Formula & Space group & Case & Theory & Remark & Formation energy E$_f$ [eV] \\
\hline
ordered NaBr$_{0.5}$Cl$_{0.5}$ & P4/mmm, no. 123 & Li$_{\mathrm{i}}^{0}$, 32-atom cell, μ$_i$ = μ$_i$(pure element) & LAK & doubtful: it includes the strain energy of another functional's geometry & 2.16 \\
ordered CsGeCl$_{1.5}$Br$_{1.5}$ & Cm, no. 8 & Br$_{\mathrm{Cl}}^{0}$ (1-fold site), 30-atom cell, μ$_i$ = μ$_i$(pure element) & SevenNet-l3i5+D3(BJ) (machine-learned potential) & - & 0.27 \\
YMg & P$\bar{6}$m2, no. 187 & V$_{\mathrm{Y}}^{0}$ (next to 3 Mg and 9 Y), supercell of 24 atoms, under magnesium-rich conditions & r2SCAN meta-GGA & - & 0.88 \\
MoTiSe$_4$ & P$\bar{6}$m2, no. 187 & V$_{\mathrm{Mo}}^{0}$, 24-atom cell, μ$_i$ = μ$_i$(pure element) & optB88-vdW & doubtful: it includes the strain energy of another functional's geometry & 4.83 \\
ordered Ge$_{0.5}$SiSn$_{0.5}$C & P3m1, no. 156 & Sn$_{\mathrm{C}}^{0}$ (next to 3 Si and 1 Sn), 24-atom cell, μ$_i$ = μ$_i$(pure element) & PET-OMat-S (machine-learned potential) & - & 0.63 \\
SnO & - & neutral Sn vacancy in a sheet, 36-atom cell, O-rich & DFT-LDA & - & 0.65 \\
ordered MoS$_{0.5}$Se$_{1.5}$ & P3m1, no. 156 & Se$_{\mathrm{S}}^{0}$, 24-atom cell, μ$_i$ = μ$_i$(pure element) & MACE-MPA-0+D3(BJ) (machine-learned potential) & - & 0.40 \\
Mg4GeSiO8 & P3m1 & neutral Mg vacancy (site 2 of 2), 28-atom cell, from the pure elements & DFT (PBEsol) & - & 10.36 \\
monoclinic AlGaO$_3$ & - & V$_{\mathrm{O}}^{0}$ (next to 1 Al and 3 Ga), 30-atom cell, μ$_i$ = μ$_i$(pure element) & optB88-vdW & doubtful: it includes the strain energy of another functional's geometry & 6.22 \\
TaNbC & P2/m & neutral C interstitial, 24-atom cell, from the pure elements & PET-OMat-S (machine-learned potential) & - & -0.42 \\
PtSnS$_2$Se$_2$ & P3m1, no. 156 & V$_{\mathrm{S}}^{0}$ (next to 3 Sn), 24-atom cell, μ$_i$ = μ$_i$(pure element) & PET-MAD-S 1.6 (machine-learned potential) & doubtful: it includes the strain energy of another functional's geometry & 1.87 \\
AuCoAs2 & P-3m1 & neutral Au-on-Co antisite, 36-atom cell, from the pure elements & DFT (PBE) & - & 1.27 \\
FeCo2Pt & Pmmm & neutral Fe-on-Pt antisite, 32-atom cell, from the pure elements & r2SCAN+rVV10 & doubtful: it includes the strain energy of another functional's geometry & 0.20 \\
Sb$_4$AsTe$_4$Br & - & V$_{\mathrm{Te}}^{0}$ (site 1 of 4) in a sheet, 20-atom cell, μ$_i$ = μ$_i$(pure element) & DFT (PBEsol) & - & 1.26 \\
SnGe$_3$Si$_3$ & Imm2, no. 44 & V$_{\mathrm{Sn}}^{0}$ (next to 2 Ge and 2 Si), 28-atom cell, μ$_i$ = μ$_i$(pure element) & DFT (PBE) & - & 2.45 \\
BN & P$\bar{6}$m2, no. 187 & B$_{\mathrm{i}}^{0}$, supercell of 36 atoms, under boron-rich conditions & SevenNet-l3i5 (machine-learned potential) & doubtful: it includes the strain energy of another functional's geometry & 4.59 \\
ordered Ge$_{0.5}$Si$_{2.5}$N$_4$ & Pm, no. 6 & Si$_{\mathrm{i}}^{0}$, 28-atom cell, μ$_i$ = μ$_i$(pure element) & DFT (PBE) & - & 3.25 \\
ordered Hf$_{0.75}$Zr$_{0.25}$S$_2$ & P$\bar{3}$m1, no. 164 & V$_{\mathrm{S}}^{0}$ (site 1 of 4), 36-atom cell, μ$_i$ = μ$_i$(pure element) & PBE+D3(BJ) & - & 4.08 \\
ordered LiTa$_{0.5}$Nb$_{0.5}$O$_3$ & R3, no. 146 & V$_{\mathrm{O}}^{0}$ (site 2 of 2), 40-atom cell, μ$_i$ = μ$_i$(pure element) & MACE-MPA-0 (machine-learned potential) & - & 5.07 \\
K$_2$Se & I4/mmm, no. 139 & Se$_{\mathrm{K}}^{0}$, K-rich chemical potentials, 24 atoms per supercell, biaxial ε$_∥$ = +1.5% in (001) & DFT-LDA & doubtful: it includes the strain energy of another functional's geometry & 5.95 \\
lacunar spinel Ta$_4$GaSe$_8$ & - & Ta$_{\mathrm{i}}^{0}$, 26-atom cell, μ$_i$ = μ$_i$(pure element) & PET-OMAD-S (machine-learned potential) & - & 1.70 \\
Zr3Ti2N5 & R-3m & neutral N interstitial, 40-atom cell, from the pure elements & DFT (PBE) & - & 3.55 \\
ordered InGa$_{0.5}$Al$_{0.5}$O$_3$ & P$\bar{6}$m2, no. 187 & Li$_{\mathrm{i}}^{0}$, 30-atom cell, μ$_i$ = μ$_i$(pure element) & DFT (PBEsol) & - & 0.42 \\
SnMgN$_2$ & P$\bar{6}$m2, no. 187 & V$_{\mathrm{Sn}}^{0}$, 32-atom cell, μ$_i$ = μ$_i$(pure element) & PET-OMAD-S (machine-learned potential) & - & 6.83 \\
SnTaS$_4$ & P2/m, no. 10 & Ta$_{\mathrm{Sn}}^{0}$, 24-atom cell, μ$_i$ = μ$_i$(pure element) & optB88-vdW & doubtful: it includes the strain energy of another functional's geometry & -2.34 \\
InHg & R$\bar{3}$m, no. 166 & O$_{\mathrm{i}}^{0}$, supercell of 32 atoms, under mercury-rich conditions & SevenNet-l3i5 (machine-learned potential) & - & -1.76 \\
C15 ZrMo2 & Fd-3m & neutral B interstitial, 24-atom cell, Zr-rich & DFT-LDA & doubtful: it includes the strain energy of another functional's geometry & 0.85 \\
Sn2S2SeTe & P3m1 & neutral Sn vacancy (next to 3 S and 3 Se), 24-atom cell, from the pure elements & PBE+D3(BJ) & - & 2.83 \\
open-framework Si (Si24) & Cmcm, no. 63 & V$_{\mathrm{Si}}^{0}$ (site 1 of 3), 36-atom cell, μ$_i$ = μ$_i$(pure element) & r2SCAN meta-GGA & doubtful: it includes the strain energy of another functional's geometry & 3.91 \\
NbLaBa$_2$O$_6$ & C2/m, no. 12 & Nb$_{\mathrm{La}}^{0}$, 40-atom cell, μ$_i$ = μ$_i$(pure element) & r2SCAN meta-GGA & - & 3.13 \\
2H-WTe$_2$ & - & Li$_{\mathrm{i}}^{0}$, 24-atom cell, μ$_i$ = μ$_i$(pure element) & vdW-DF-C09 & - & 0.20 \\
LiOH & P4/nmm & neutral H interstitial, 48-atom cell, from the pure elements & PET-OMat-S (machine-learned potential) & doubtful: it includes the strain energy of another functional's geometry & 1.70 \\